Simulation summary

GGA-PBEsol gives TiRh2Ge (I4/mmm) (remark: doubtful: it relaxed to a cell whose proportions differ from the given one's by over 8%) a volume of 13.9 Å³ per atom. r2SCAN+rVV10 predicts that zinc germanium arsenide (R3m) has a density of states within about 0.2 eV of the Fermi level of 0.125 states/eV per atom and an energy relative to the I-42d structure of 71.78 meV/atom.